{"formula": "Be2HgZnTe4", "sg": "Cm", "xc": "MACE-MPA-0+D3(BJ) (machine-learned potential)", "volume per atom [Å3/atom]": 26.7}
{"formula": "YRh2GaSi", "sg": "P4/nmm", "case": "(100) facet, d_slab = 4.1 Å", "xc": "DFT-r2SCAN", "specific surface energy [J/m2]": 1.57}